Calculations on La3Ta2N5Se2 (I4/mmm) with HSE06 + SOC yield a undoped carriers of each sign (300 K) of 1.1e+13 per cm³. With DFT-r2SCAN, we obtain for SrNi2Ir (R3m) a field gradient Vzz (Ir) of 17.3 ×10²¹ V/m² and a field gradient's asymmetry (Ir) of 0.00. With PBE0, we obtain for Cl on O's site next to La on Al's site in α-Al2O3 (R-3c) a binding energy (positive if they attract) (Cl_O(+1) + La_Al(+1) → Cl_O–La_Al(+2)) of 0.48 eV and a binding energy (positive if they attract) (Cl_O(+1) + La_Al(0) → Cl_O–La_Al(+1)) of 0.68 eV. With DFT-r2SCAN, we obtain for V3W3Al2 (R32) a spin wave stiffness of 615 meV Å² and an exchange stiffness of 1.8 pJ/m. Calculations on PdPt8Al2 (C2/m) with DFT-r2SCAN yield a field gradient's asymmetry (Pd) of 0.77. With r²SCAN+U, we obtain for K2Cu2IrO6 (R-3m) a field gradient's asymmetry (K) of 0.00, a quadrupole coupling size (K) of 0.060 MHz and a highest NQR line (K) of 0.030 MHz. Calculations on CaAg2NpBr8 (P2/m) with r²SCAN+rVV10 yield a magnetic moment of 0.00 μB/atom. With DFT-r2SCAN, we obtain for LaIrAs (I4_1md) a field gradient Vzz (Ir) of 38.5 ×10²¹ V/m² and a field gradient's asymmetry (Ir) of 0.24. Calculations on holes in ordered Cd0.8Zn0.2S (R3m) with r²SCAN + SOC yield a highest power factor over relaxation time (with a coefficient of at least 100 microvolt per K, 300 K) of 8.5 ×10¹⁰ W/(m K² s). Calculations on CsAuTiSe3 (C2/m) with r²SCAN+rVV10 yield a field gradient Vzz (Au) of -49.4 ×10²¹ V/m² and a field gradient's asymmetry (Au) of 0.29. Calculations on Os-189 Mossbauer data on Tb3Os (Pnma) with DFT-r2SCAN yield a quadrupole coupling (Os) of 10.13 mm/s, a field gradient Vzz (Os) of 14.2 ×10²¹ V/m² and a field gradient's asymmetry (Os) of 0.02. With DFT-r2SCAN, we obtain for Ce2VCdAs2O2 (P-4m2) a states at the Fermi level of 0.47 per eV per atom. Calculations on Ag2TcBr4F2 (P-1) with r²SCAN+rVV10 yield an electron density of states mass of 6.4 m_e, an effective density of conduction states at 300 K of 4.1e+20 per cm³, a distance to the next conduction band of its spin of 0.66 eV, a hole mass of 2.1 m_e, a hole density of states mass of 2.8 m_e and an effective density of valence states at 300 K of 1.1e+20 per cm³. With r²SCAN + SOC, we obtain for Ba2ZrTcO6 (Fm-3m) an orbital moments (spins along c, Tc) of -0.041 μB, an orbital moments (spins along c, O) of 0.002 μB, an orbital moments (spins along a, Tc) of -0.039 μB and an orbital moments (spins along a, O) of 0.002 μB. With r²SCAN+rVV10 with HSE06 band edges, we obtain for stannite Cu2CdSnTe4(101) with a cubic copper tantalum selenide (110) overlayer (remark: this method missed its lab check) a valence offset (film less substrate) of -0.63 eV. With r²SCAN + SOC, we obtain for TiCo3Al2 (Cmmm) a magnetic anisotropy constant of 0.0095 MJ/m³ and a magnetic anisotropy energy of 0.0014 meV per magnetic atom. With r²SCAN with HSE06 band edges, we obtain for Nd at the In position in CrVO4-type indium phosphate (under the most favorable growth conditions for the defect) a formation energy with Fermi level at valence band top (charge +1) of 0.35 eV. With r²SCAN+rVV10 with HSE06 band edges, we obtain for Al_Ti in ilmenite TiSnO3 (at the chemical potential limit most favorable to the defect) a formation energy with Fermi level in mid gap of 0.18 eV. Calculations on GdBiOSe2 (P4/nmm) with r²SCAN+rVV10 shifted to the HSE06 gap yield a direct absorption at 589 nm of 67 per μm. Calculations on Fe2PdPt9 (P4/mmm) with r²SCAN + SOC yield an orbital moments (spins along c, Fe) of 0.086 μB, an orbital moments (spins along c, Pd) of -0.011 μB, an orbital moments (spins along a, Fe) of 0.074 μB and an orbital moments (spins along a, Pd) of -0.028 μB. Calculations on Sr2FeScO5 (Cmc2_1) with r²SCAN+U yield a rms displacement along one axis at 0 K (Sr) of 0.039 Å, a rms displacement along one axis at 0 K (Fe) of 0.039 Å, a rms displacement along one axis at 0 K (Sc) of 0.041 Å and a rms displacement along one axis at 0 K (O) of 0.057 Å. With r²SCAN + SOC, we obtain for hexagonal FeInO3 an orbital moments (spins along c, Fe) of 0.016 μB and an orbital moments (spins along [120], Fe) of 0.016 μB. Calculations on holes in BaAgBiSe3 (P2_1/m) with HSE06 + SOC yield a highest power factor over relaxation time (900 K) of 16 ×10¹⁰ W/(m K² s). With DFT-r2SCAN, we obtain for HfNi5Pt6 (Cmmm) a field gradient Vzz (Hf) of -9.60 ×10²¹ V/m², a quadrupole coupling size (Hf) of 782 MHz and a highest NQR line (Hf) of 162 MHz. With DFT-r2SCAN, we obtain for LaPtGa2Al (Imm2) a field gradient Vzz (Pt) of 4.39 ×10²¹ V/m² and a field gradient's asymmetry (Pt) of 0.03. Calculations on LaNi4Rh (Cmmm) with r²SCAN + SOC yield a magnetic anisotropy constant of 0.43 MJ/m³, a magnetic anisotropy energy of 0.047 meV per magnetic atom, a magnetic anisotropy field of 3.7 T, a magnetic hardness parameter of 2.52 and a bound on the energy product of 17 kJ/m³. Calculations on BaAuSb3 (P21/m) with r²SCAN+rVV10 yield a field gradient Vzz (Au) of -8.20 ×10²¹ V/m², a field gradient's asymmetry (Au) of 0.48, a quadrupole coupling size (Au) of 109 MHz and a highest NQR line (Au) of 56.3 MHz. Calculations on Cs6TlTe4 (P6_3mc) with r²SCAN+rVV10 yield a magnetic moment of 0.00 μB/atom. Calculations on Sb on Ga's site in zinc-blende GaAs (F-43m) with DFT-HSE06 yield an emission width at 300 K (hole capture at charge +1) of 0.29 eV. With DFT-r2SCAN, we obtain for Mg2Pt3Ga (R-3m) a field gradient Vzz (Pt) of -30.5 ×10²¹ V/m² and a field gradient's asymmetry (Pt) of 0.89. With r²SCAN with HSE06 band edges, we obtain for Nb_W in Ba2SrWO6 (C2/m) (at the chemical potential limit most favorable to the defect) (remark: further charges may be stable) a formation energy with Fermi level in mid gap of -0.09 eV. Calculations on Zn_i in Zn3BeO4 (Pmn2_1) (at the chemical potential limit most favorable to the defect) with r²SCAN with HSE06 band edges (remark: further charges may be stable) yield a formation energy with Fermi level in mid gap of 1.45 eV.